## monoclinic In₈Ag₃Ni (space group #5), -0.5% [001] uniaxial strain
DFT-PBEsol results
strain energy per atom: 0.112 meV atom⁻¹
σ (uniaxial, tension positive): -0.207 GPa

## tetragonal ordered SrZr₀.₅Ti₀.₅O₃ (space group #124), biaxial ε_∥ = +2%, (001) plane
DFT-PBEsol results
strain energy per atom: 9.035 meV atom⁻¹
average of the two in-plane principal stresses (tension taken as positive): 5.763 GPa

## rocksalt lithium chloride (space group #225), biaxial ε_∥ = +1%, (001) plane
PET-MAD-S 1.6 (machine-learned potential) results
strain energy per atom: 0.673 meV atom⁻¹
average of the two in-plane principal stresses (tension taken as positive): 0.632 GPa

## tetragonal ordered Sn₀.₅Ge₀.₅Te (space group #123), biaxial ε_∥ = +1%, (001) plane
AM05 results
strain energy per atom: 2.547 meV atom⁻¹
average of the two in-plane principal stresses (tension taken as positive): 1.391 GPa

## cubic strontium titanate, biaxial ε_∥ = -0.5%, (001) plane
SevenNet-l3i5+D3(BJ) (machine-learned potential) results
strain energy per atom: 0.673 meV atom⁻¹
average of the two in-plane principal stresses (tension taken as positive): -1.817 GPa

## rhombohedral ordered Hg₀.₅Zn₀.₅S₀.₅Te₀.₅ (space group #160), +0.5% [112̄0] uniaxial strain
Stillinger-Weber (force field) results
strain energy per atom: 0.126 meV atom⁻¹
σ (uniaxial, tension positive): 0.306 GPa

## tetragonal VTiO₄ (space group #119), biaxial ε_∥ = +1.5%, (001) plane
MACE-MPA-0 (machine-learned potential) results
strain energy per atom: 3.518 meV atom⁻¹
average of the two in-plane principal stresses (tension taken as positive): 3.174 GPa

## Ga2PAs (space group Cm), +4.5% biaxial strain in the (001) plane, other dimensions held
PET-OMAD-S (machine-learned potential) results
strain energy per atom: 41.17 meV atom⁻¹
average of the two in-plane principal stresses (tension taken as positive): 6.200 GPa

## Ag2TaSbO6 (space group R-3), +3.6% shear strain between [1-100] and [0001]
DFT-PBE results
strain energy per atom: 4.220 meV atom⁻¹
shear stress component: 3.047 GPa

## BaNi2PAs (space group I4mm), +0.5% biaxial strain in the (001) plane
PET-MAD-S 1.6 (machine-learned potential) results
strain energy per atom: 0.309 meV atom⁻¹
average of the two in-plane principal stresses (tension taken as positive): 0.520 GPa

## rhombohedral ordered Mg₀.₅Zn₀.₅O (space group #160), biaxial ε_∥ = +3%, (0001) plane
rigid-ion Morse (force field) results
strain energy per atom: 14.94 meV atom⁻¹
average of the two in-plane principal stresses (tension taken as positive): 6.538 GPa

## rhombohedral Li₂SbNbO₆ (space group #148), -2% [112̄0] uniaxial strain
DFT-r2SCAN results
remark: doubtful: it includes the strain energy of another functional's geometry
strain energy per atom: 2.931 meV atom⁻¹

## zincblende cadmium sulfide, biaxial ε_∥ = -0.75%, (111) plane
DFT-PBE results
strain energy per atom: 0.857 meV atom⁻¹
average of the two in-plane principal stresses (tension taken as positive): -0.711 GPa

## rhombohedral ordered In₁.₅Al₀.₅O₃ (space group #146), +1.5% biaxial strain parallel to (112̄0), zero out-of-plane strain
DFT-PBEsol results
strain energy per atom: 5.556 meV atom⁻¹
average of the two in-plane principal stresses (tension taken as positive): 5.446 GPa

## zincblende zinc sulfide (space group #216), +1% [111] uniaxial strain
revPBE+D3(BJ) results
strain energy per atom: 0.770 meV atom⁻¹
σ (uniaxial, tension positive): 1.295 GPa

## monoclinic ordered W₀.₅Mo₀.₅O₃ (space group #11), biaxial ε_∥ = +2%, (001) plane
rev-vdW-DF2 results
strain energy per atom: 8.454 meV atom⁻¹
average of the two in-plane principal stresses (tension taken as positive): 5.228 GPa

## indium phosphide, -0.75% [110] uniaxial strain
GFN1-xTB (tight binding) results
strain energy per atom: 0.330 meV atom⁻¹
σ (uniaxial, tension positive): -0.541 GPa

## trigonal AlB₂P₃ (space group #156), +0.5% [0001] uniaxial strain
PET-OMAD-S (machine-learned potential) results
strain energy per atom: 0.322 meV atom⁻¹
σ (uniaxial, tension positive): 1.388 GPa

## CdI2-type tin diselenide, -1.5% [11̄00] uniaxial strain
DFT (LDA) results
strain energy per atom: 1.680 meV atom⁻¹
σ (uniaxial, tension positive): -1.420 GPa

## monoclinic GeSi₂ (space group #15), biaxial ε_∥ = -2.4%, (001) plane
DFT-PBE results
remark: doubtful
strain energy per atom: 16.20 meV atom⁻¹

## ordered Sn₀.₅Si₀.₂₅Ge₀.₂₅Se₂, 2D form, +2.4% in-plane biaxial strain
DFT-PBE results
strain energy per atom: 11.60 meV atom⁻¹
average in-plane stress (tensile positive): 1.847 N/m

## trigonal AlBN₂ (space group #156), biaxial ε_∥ = -3%, (0001) plane
DFT-PBE results
strain energy per atom: 29.12 meV atom⁻¹
average of the two in-plane principal stresses (tension taken as positive): -19.55 GPa

## α-sodium aluminate, +0.5% [11̄00] uniaxial strain
DFT-PBE results
strain energy per atom: 0.178 meV atom⁻¹
σ (uniaxial, tension positive): 1.400 GPa

## hexagonal Pt₃Ti₃GeSi₂ (space group #189), biaxial ε_∥ = -1%, (0001) plane
DFT-r2SCAN results
strain energy per atom: 3.095 meV atom⁻¹
average of the two in-plane principal stresses (tension taken as positive): -3.327 GPa